First-principles data

With HSE06 hybrid DFT, we obtain for a (110) slab of ordered Ta0.625Nb0.375 (No. 123) (9.3 Å film) (remark: doubtful) a N(E) within ~0.2 eV of EF of 0.890 states/eV per atom.